DFT results

C10H14Cd2Cl4CuN4O8 (P-1) / r2SCAN+rVV10 / average partial charge on copper by Bader partitioning: 1.23 e / average partial charge on cadmium by Bader partitioning: 1.25 e / average partial charge on carbon by Bader partitioning: 0.82 e / average partial charge on oxygen by Bader partitioning: -1.24 e / average partial charge on nitrogen by Bader partitioning: -1.30 e / average partial charge on hydrogen by Bader partitioning: 0.42 e
BaPdPtAu3 (P-6m2) / DFT (r2SCAN) / barium 5p occupation number per atom: 6.0 / normalized first moment of the occupied Ba 5p projected density of states about EF: -13.20 eV / palladium 4d occupation number per atom: 9.5 / normalized first moment of the occupied Pd 4d projected density of states about EF: -2.07 eV / platinum 5d occupation number per atom: 9.3 / normalized first moment of the occupied Pt 5d projected density of states about EF: -2.21 eV